Q: What does GW (G0W0@PBE) give for InGa2N3 (space group Imm2)?
A: The calculated bandgap is 1.19 eV.

Task: estimate the r2SCAN+D3(BJ) result for a 2D form of InTe (bilayer, 180° twist, Te on top of Te).
Answer: calculated bandgap 1.58 eV

Q: What does HSE06@PBE give for monoclinic ZrBr2Cl2 (space group #3) (superlattice, 2/2 stacking)?
A: The calculated bandgap is 4.29 eV.

Task: estimate the PBE+D3(BJ) result for a sheet of HfSeTe.
Answer: calculated bandgap 0.00 eV

Q: What does HSE06@PBE give for a 2D form of MoTe2 (remark: doubtful: the step to a band edge, which was taken from another method's bands, may not hold here)?
A: The calculated bandgap is 1.64 eV.

Task: estimate the DFT-r2SCAN result for tetragonal In3GaAl2Sb6 (space group #115).
Answer: calculated bandgap 0.66 eV

Task: estimate the DFT-PBEsol result for tetragonal MnCrRhCo (space group #129) (superlattice, 1/1 stacking).
Answer: calculated bandgap 0.00 eV

Q: What does GW (G0W0@PBE) give for tetragonal Ga2AsP (space group #115) (superlattice, 3/3 stacking)?
A: The calculated bandgap is 1.57 eV.
In experiments on GaP0.5As0.5 (alloy, F-43m), the band gap is 2.05 eV.